Formula, Case, Method, Remark, Result
"a-SiO₂ surface, OH coverage 4.1 nm⁻²", "reaction O-H* + O-AlBr2* → (O)2AlBr* + HBr (later ligand exchange; following O-H* + AlBr3 → O-AlBr2* + HBr; the grafted Al is bonded to one O and one OH of the surface), lateral cell area of 1.45 nm²", ωB97M-V//r2SCAN+rVV10 with a CCSD(T) cluster correction, r2SCAN+rVV10 missed its lab check on barriers; one patch of a glass that a learned potential made, activation barrier 1.35 eV
Ge(111) surface with each topmost Ge atom bonded to one H atom, "etch step Cl2(g) → Cl (on a further Ge) + Cl (on the site's neighbour Ge), with the surface's Ge-Ge and Ge-Ge parted, and Ge-H formed (the first reaction of Cl2 near the Ge-Ge back bond of (*Ge)3GeH), 1.25 nm² slab model", r2SCAN+rVV10, this method missed its lab check on barriers; a lower path may exist; another bond may react more easily, energy barrier from the adsorbed reactants to the transition state 0.47 eV; relative TS energy (separated reactants = 0) 0.17 eV; reverse barrier height 1.20 eV; overall activation energy (maximum energy increase from any state to any subsequent state) 0.47 eV
(0001) surface of β-Si₃N₄ terminated by F (6.0 nm⁻²) and NH (6.0 nm⁻²), "etch step (*N)2(*NH)SiF + CF4(g) → (*N)2SiF2 + *NH(CF3) (CF4 breaking the Si-N back bond (to *NH)), 1.50 nm² slab model", HSE06-D3(BJ)//r2SCAN+rVV10, r2SCAN+rVV10 missed its lab check on barriers; a structure isn't fully relaxed, energy barrier from the adsorbed reactants to the transition state 4.96 eV; relative TS energy (separated reactants = 0) 4.79 eV; reverse activation energy from an intermediate 1.86 eV; overall activation energy (maximum energy increase from any state to any subsequent state) 4.96 eV